Simulation summary

Task: estimate the DFT-HSE06 result for Mg<sub>3</sub>HgZn<sub>2</sub>S<sub>6</sub> in Cm, No. 8 (remark: doubtful: it includes the strain energy of another functional's geometry).
Answer: ΔE<sub>f</sub> -1.11 eV atom⁻¹

Task: estimate the SevenNet-0 (machine-learned potential) result for Ti<sub>2</sub>Ta<sub>2</sub>Nb<sub>2</sub>C<sub>3</sub> in C2/m, No. 12 (uniaxial ε_[100] = +1.5%, ε<sub>⊥</sub> = 0).
Answer: energy difference ΔE with respect to the unstrained lattice 2.571 meV/atom and σ (uniaxial, tension positive) 3.855 GPa

Q: What does r²SCAN+rVV10 give for Zr<sub>3</sub>Pd<sub>2</sub>PtIn<sub>3</sub> in P-62m, No. 189?
A: The calculated energy gap is 0.00 eV.

Task: estimate the RS-DDH result for CsNa2TaSe3O in Cm.
Answer: calculated E<sub>g</sub> (direct) 4.204 eV

Q: What does r²SCAN+D3(BJ) give for C<sub>7</sub>H<sub>5</sub>P in Pc, No. 7?
A: The mass density is 1.290 g/cm^3, the average nearest-neighbor distance ⟨d<sub>NN</sub>⟩ is 1.164 Å, the a-axis length is 3.885 Å, the length of lattice vector b is 5.711 Å, the lattice parameter c is 13.96 Å and the conventional unit cell angle β is 93.78 deg.

Q: What does DFT-r2SCAN give for Ti<sub>2</sub>NbGe<sub>2</sub> in P4/mbm, No. 127?
A: The volume is 16.1 A^3/atom.

Task: estimate the DFT-HSE06 result for Co<sub>6</sub>NiPd in Pm, No. 6 (Pm ordering, 67% unlike pairs).
Answer: magnetization M 1.54 μB/atom

Q: What does PET-OMat-S (machine-learned potential) give for Nb<sub>3</sub>Cr<sub>2</sub> in P4/mmm, No. 123?
A: The ΔE<sub>f</sub> is 0.07 eV atom⁻¹.